First-principles data

Crystal; Symmetry; Functional; Lowest photon energy with direct absorption coefficient α_dir ≥ 1 μm⁻¹ [eV]; Theoretical onset energy in excess of the band gap Eg [eV]; Lowest photon energy with direct absorption coefficient α_dir ≥ 10 μm⁻¹ [eV]; α_direct at λ = 589 nm [per μm]; Ideal solar cell efficiency for a 0.5 μm thick absorber with direct absorption only [%]
SrCuHgF6; C2; r2SCAN shifted to the HSE06 gap; 4.30; 0.05; 7.13; 0.00; 0.0
CuCdCl4; C2/c; r2SCAN+rVV10 shifted to the HSE06 gap; 3.01; 0.03; 3.95; 0.00; 4.0
C7H5Cl2N3; P-1, #2; r2SCAN+rVV10 shifted to the HSE06 gap; 4.30; 0.26; 4.42; 0.00; 0.0
C7H6O3S; P21/c; r2SCAN+rVV10 shifted to the HSE06 gap; 3.41; 0.01; 3.46; 0.00; 1.6
MgMnO6Y2; P21/c, #14; r2SCAN+U shifted to the HSE06 gap; 4.31; 0.25; 4.55; 0.00; 0.0
Li2NiSiO4 (lithium nickel orthosilicate); Pc, #7; r2SCAN+U shifted to the HSE06 gap; 4.69; 0.17; 5.36; 0.00; 0.0
AsK3Ni2O6; C2/m, #12; r2SCAN+U shifted to the HSE06 gap; 5.02; 0.73; 5.17; 0.00; 0.0
B4LaO12Y3; R32, #155; r2SCAN shifted to the HSE06 gap; 6.70; 0.24; 6.98; 0.00; 0.0